{"formula": "monoclinic Ag1 Ga3 Pd1", "sg": "C2/m, No. 12", "xc": "r2SCAN", "small-sphere absorption in water over the 400–700 nm range [μm²/μm³]": 13, "small-sphere absorption in water over the 700–1350 nm range [μm²/μm³]": 3.5}
{"formula": "Pd5Cu2In", "sg": "I4/mmm", "xc": "r2SCAN", "small-sphere absorption in water over the 400–700 nm range [μm²/μm³]": 19, "small-sphere absorption in water over the 700–1350 nm range [μm²/μm³]": 4.3}